First-principles data

According to BEEF-vdW on rescaled rev-vdW-DF2 geometries, subsurface interstitial O under the Si-terminated CoSi2(111) surface (the most weakly bound atom of an adsorbed layer of 10.1 O atoms/nm² (5 per cell), with the others left on the surface, most stable site 2.58 to 5.16 Å deep) (remark: the same calculation in rev-vdW-DF2 missed its lab check on pure metals; the thin clean slab is slightly more stable with its upper planes slid; the layer reconstructs the surface, and other reconstructions may be lower; metastable, as a structure with a displaced host atom lies lower; reference state: metastable, as a structure with a displaced host atom lies lower) has an energy relative to the O adatom of 1.49 eV. At the RPBE on rescaled rev-vdW-DF2 geometries level, O absorbed interstitially below the stepped Ir(211) surface (the most weakly bound atom of an adsorbed layer of 9.6 O atoms/nm² (7 per cell), with the others left on the surface, most stable site 2.15 to 4.3 Å deep) (remark: the same calculation in rev-vdW-DF2 missed its lab check on pure metals) shows an energy relative to the O adatom of 2.96 eV.